First-principles data

compound & space group & system & theory & result \\
\hline
Ta2Nb5 & I4/mmm & neutral Nb vacancy (site 3 of 3), 35-atom cell & DFT-r2SCAN & mean outward relaxation of the nearest neighbours around the defect -0.089 Å; largest atomic shift in the host crystal 0.095 Å \\
FrCuCl3 & C2/c, monoclinic & neutral vacant chlorine site (Va_Cl) (5-fold site), 30-atom cell, μ_i = μ_i(pure element) & r2SCAN+D3(BJ) & defect formation enthalpy ΔH_f 1.4 eV \\